Simulation summary

Ziman's formula (on r²SCAN's electron-phonon coupling, with PBEsol's spin-orbit correction) gives 211 MAX phase Hf2AlC a rise of the phonon-limited resistivity with temperature at 300 K of 0.388 % per K. rev-vdW-DF2 gives CdGa4Sb4S in R3m a magnetic moment of 0.00 μB per atom. DFT (r2SCAN) gives the (012) surface of V13Re2 intermetallic in P-1 a surface energy of 2.89 J/m². r²SCAN, with independent particles predicts that ReBe2 intermetallic in P63/mmc has a film's extinction coefficient k at 193 nm of 1.98, a film's refractive index n at 193 nm of 1.57 and a thickness for an optical density of 3 at 193 nm of 55 nm.